Computed values

We ran r2SCAN on HgMgSe4Zn2 [P3m1] (lattice parameters set to MgHgZn2S4 values) and found that its average nearest-neighbor distance is 2.392 Å and its average distance from the Se site to its 4 nearest neighbors is 2.426 Å.
We ran r2SCAN on AuRh [P-6m2] (lattice parameters set to IrRh values) and found that its average nearest-neighbor distance is 2.695 Å and its average distance from the Au site to its 12 nearest neighbors is 2.705 Å.